We ran rev-vdW-DF2//r2SCAN+rVV10 on the etch step (*O)3Ti(OH) + HCl(g) → (*O)3TiCl + H2O(g) (HCl replacing OH; Ti in place of the reacting Si atom) on α-cristobalite SiO2(101) surface with 4.9 single silanols/nm² (1.63 nm² supercell) (remark: r2SCAN+rVV10 missed its lab check on barriers; a higher saddle may lie on the way; the saddle covers only a later part of the step; the saddle covers only part of the step) and found that its backward barrier from the surface-bound products is 0.27 eV.
When the etch step (*Si)Si(OH)3 + H2O(g) + NH3(g) → *SiH + NH3(g) + Si(OH)4(g) (H2O breaking the last Si-Si back bond, with NH3 as the proton's relay; once the site has reacted with 2 H2O) on Si(111), with one H on each top Si atom (1.15 nm² cell) is calculated with HSE06-D3(BJ)//r2SCAN+rVV10 with a CCSD(T) cluster correction (remark: r2SCAN+rVV10 missed its lab check on barriers; a higher saddle may lie on the way; may include the relief of strain in an etched pit), the backward barrier from the surface-bound products is 2.05 eV.